DFT results

r²SCAN run on amorphous indium gallium zinc oxide with an atomic ratio of In:Ga:Zn = 1:2:1, Ga atom (bonded to 5 O; 3.52 Å from the defect) at an O vacancy holding one H (charge -1; as H on metal; the missing O was bonded to 1 In and 2 Zn; nearest metals Zn at 1.7 Å, Zn at 1.9 Å, In at 2.3 Å, Ga at 3.3 Å and Ga at 3.7 Å) (remark: not checked against measurements; a learned potential made the glass; metals trap two of the electrons, and in HSE06 such forms are almost never as stable as charge +1; without the cell's charged background, about 0.2 eV higher per unit of positive charge; with the core hole its sign may differ) finished: initial-state Ga 1s core-level shift (CLS) from the mean Ga binding energy in the defect-free film = -0.07 eV, defect-induced initial-state shift in the Ga 1s binding energy of the same atom = 0.31 eV
r²SCAN run on amorphous indium gallium zinc oxide with an atomic ratio of In:Ga:Zn = 3:2:1, Ga atom (bonded to 4 O; 3.92 Å from the defect) at interstitial H (charge -1; as a hydroxyl; nearest metals Ga at 2.3 Å, Ga at 2.6 Å, Zn at 2.6 Å, Ga at 2.7 Å and In at 2.9 Å) (remark: not checked against measurements; a learned potential made the glass; it may ionize in a larger cell; metals trap two of the electrons, and in HSE06 such forms are almost never as stable as charge +1; without the cell's charged background, about 0.2 eV higher per unit of positive charge; with the core hole its sign may differ) finished: initial-state Ga 1s core-level shift (CLS) from the mean Ga binding energy in the defect-free film = 0.34 eV, defect-induced initial-state shift in the Ga 1s binding energy of the same atom = 0.08 eV
r²SCAN run on amorphous Ga-Zn oxide (Ga:Zn = 2:1), Ga atom (bonded to 4 O; 2.91 Å from the defect) at interstitial H (charge -1; as H on metal; nearest metals Ga at 1.6 Å, Zn at 1.8 Å, Ga at 2.9 Å, Ga at 3.2 Å and Zn at 3.2 Å) (remark: not checked against measurements; a learned potential made the glass; usually not the lowest form at this charge; without the cell's charged background, about 0.2 eV higher per unit of positive charge; with the core hole its sign may differ) finished: initial-state Ga 1s core-level shift (CLS) from the mean Ga binding energy in the defect-free film = -0.26 eV, defect-induced initial-state shift in the Ga 1s binding energy of the same atom = -0.30 eV
r²SCAN run on amorphous Ga-Zn oxide (Ga:Zn = 5:1), Ga atom (neighbours O at 1.83, 1.84 and 1.93 Å; H at 1.55 Å; nearest metal Zn at 2.97 Å; 1.55 Å from the defect) at an O vacancy holding one H (charge -1; as H on metal; the missing O was bonded to 3 Ga; nearest metals Ga at 1.6 Å, Ga at 2.1 Å, Ga at 2.2 Å, Zn at 3.2 Å and Ga at 3.6 Å) (remark: not checked against measurements; a learned potential made the glass; metals trap two of the electrons; without the cell's charged background, about 0.2 eV higher per unit of positive charge; with the core hole its sign may differ) finished: initial-state Ga 1s core-level shift (CLS) from the mean Ga binding energy in the defect-free film = -0.27 eV, defect-induced initial-state shift in the Ga 1s binding energy of the same atom = -0.29 eV